{"formula": "aqueous species Sn(C2O4)(OH)4²⁻", "case": "octahedral, singlet, ligand bound by 2 carboxyl O; ligand, in any protonation state: oxalate", "xc": "ωB97M-V/SMD//B3LYP-D4 with no outer waters", "ligand carboxyl O–Sn Wiberg bond order": 0.33, "WBI(Sn–OH)": 0.56}